- (1 0 1)-oriented As<sub>2</sub>SeS<sub>2</sub> surface (P2<sub>1</sub>/c), outermost layer AsSeS, subsurface As<sub>2</sub>S<sub>2</sub>: r2SCAN+rVV10 isotropic part of the surface stress tensor (positive for tension) 0.5 N/m
- (1 0 1)-oriented Cu<sub>3</sub>PSe<sub>4</sub> surface (I-42m), outermost layer a half-occupied layer of Cu, subsurface Se and Cu: r2SCAN isotropic part of the surface stress tensor (positive for tension) -0.4 N/m
- Al<sub>4</sub>TiO<sub>8</sub> (C2/m), Ga-on-Ti substitution (Ga<sub>Ti</sub>): HSE06 (remark: further charges may be stable) (+1/0) thermodynamic transition level above the valence band edge 0.36 eV, (+1/0) thermodynamic transition level below the conduction band edge 3.82 eV, (0/-1) thermodynamic transition level above the valence band edge 0.93 eV, (0/-1) thermodynamic transition level below the conduction band edge 3.25 eV
- (11-20)-oriented Nb<sub>9</sub>PdAs<sub>7</sub> surface (P-6), outermost layer 2 Nb, subsurface As: r2SCAN WF 4.15 eV
- MgF2 (Pbcn), (010) surface, ending in 2 F over Mg, from the bulk band edges: HSE06 ionisation energy 10.47 eV
- α-Si3N4 (P31c), In on Si's site, site 6c at 0.08 0.51 0, in the growth that favours it most: r2SCAN with HSE06 band edges (remark: further charges may be stable) energy of defect formation with the Fermi level at the gap centre 2.46 eV
- wurtzite BeSe (P6<sub>3</sub>mc), Mn-on-Be substitution (Mn<sub>Be</sub>): r2SCAN with HSE06 band edges (remark: further charges may be stable) unpaired electron number in the q = 0 state 5, unpaired electron number in the q = -1 state 4
- (0 1 0)-oriented Zn<sub>2</sub>P<sub>2</sub>S<sub>6</sub> surface (C2/m), outermost layer ZnS<sub>2</sub>, subsurface P<sub>2</sub>S<sub>2</sub>: r2SCAN+rVV10 isotropic part of the surface stress tensor (positive for tension) 0.2 N/m
- Y<sub>3</sub>CuO<sub>6</sub> (P-1), H in an interstitial position (H<sub>i</sub>): r2SCAN with HSE06 band edges (+1/0) thermodynamic transition level above the valence band edge 1.45 eV, (+1/0) thermodynamic transition level below the conduction band edge 0.81 eV
- cristobalite-type BAsO4 (I-4), Fe on As's site: r2SCAN with HSE06 band edges (remark: further charges may be stable) PL FWHM (300 K, electron capture, initial charge 0) 0.79 eV
- Sc5NiZn4 (P4/mmm), (100) surface, ending in 5 Sc over NiZn4: r2SCAN WF 3.29 eV
- (1 0 0)-oriented SrGa<sub>2</sub>O<sub>4</sub> surface (P2<sub>1</sub>/c), outermost layer a half-occupied layer of O, subsurface a half-occupied layer of Sr, a half-occupied layer of O and O, from the bulk band edges: HSE06 ionisation energy 6.75 eV
- GaAl7N8 (Cm), (021) surface, ending in GaAl3N4 over Al4N4, from the bulk band edges: HSE06 ionisation energy 6.61 eV
- (1 1 0)-oriented UOsB<sub>4</sub> surface (Cmmm), outermost layer 2 B, subsurface U: r2SCAN local moment on the uranium atoms nearest the surface 1.77 Bohr magnetons
- cubic InP (F-43m), Si-on-In substitution complexed with a vacancy on the P sublattice (Si<sub>In</sub>–V<sub>P</sub>): HSE06 association energy (energy cost of separating the pair) for p-type limit, E<sub>F</sub> = E<sub>v</sub> -1.06 eV, association energy (energy cost of separating the pair) for E<sub>F</sub> = E<sub>v</sub> + E<sub>g</sub>/2 -0.53 eV, association energy (energy cost of separating the pair) for n-type limit, E<sub>F</sub> = E<sub>c</sub> 0.18 eV, association energy (energy cost of separating the pair) for neutral pair from neutral constituents 0.58 eV
- (0 1 -1)-oriented NH<sub>4</sub>Zn<sub>4</sub>(NH<sub>3</sub>)(PO<sub>4</sub>)<sub>3</sub> surface (P-1), outermost layer H (out of H<sub>2</sub>O), subsurface O, HO (out of H<sub>2</sub>O) and N: r2SCAN position of filled surface states above the valence band edge 0.57 eV, isotropic part of the surface stress tensor (positive for tension) 0.5 N/m
- (0 0 1)-oriented BeZnSn<sub>2</sub>As<sub>4</sub> surface (I-42m), outermost layer a half-occupied layer of BeZn, subsurface 2 As, from the bulk band edges: r2SCAN electron affinity (EA) 4.76 eV
- TiCoNiIr (Pmmm), (001) surface, ending in TiIr over CoNi: r2SCAN WF 5.05 eV
- (0 0 1)-oriented Ge<sub>5</sub>Si<sub>11</sub> surface (Cm), outermost layer a half-occupied layer of Ge, subsurface Si and, on the other side, outermost layer a half-occupied layer of Ge, subsurface Ge and Ge: r2SCAN avg. surface energy γ<sub>s</sub> 1.38 J/m2, unoccupied surface-state position below the conduction band edge 0.58 eV, mean direction-averaged surface stress (tensile positive) 1.3 N/m
- monoclinic Ga<sub>2</sub>O<sub>3</sub>, C-on-O substitution (C<sub>O</sub>): HSE06 (remark: C_O(+5) may not be converged; shallow levels aren't counted) max. stable charge state 5 e
- HfZrO4 (Pc), Sc on Hf's site next to Sc on Hf's site, an ordered alloy: HSE06 net spin moment at charge 0 0 Bohr magnetons, net spin moment at charge -2 0 Bohr magnetons
- Ba3(BO3)P (P63/mmc): r2SCAN minimum B–O interatomic distance 1.39 angstrom, minimum Ba–O interatomic distance 2.73 angstrom, minimum Ba–P interatomic distance 3.40 angstrom
- (0 1 0)-oriented Tm<sub>2</sub>Mo<sub>3</sub>Si<sub>4</sub> surface (P2<sub>1</sub>/c), outermost layer TmMo, subsurface Si: r2SCAN isotropic part of the surface stress tensor (positive for tension) 2.0 N/m
- (1 0 0)-oriented BaSr<sub>3</sub>Ti<sub>4</sub>O<sub>12</sub> surface (P4/mmm), outermost layer BaSr<sub>3</sub>O<sub>4</sub>, subsurface Ti<sub>4</sub>O<sub>8</sub>, from the bulk band edges: HSE06 electron affinity (EA) 0.93 eV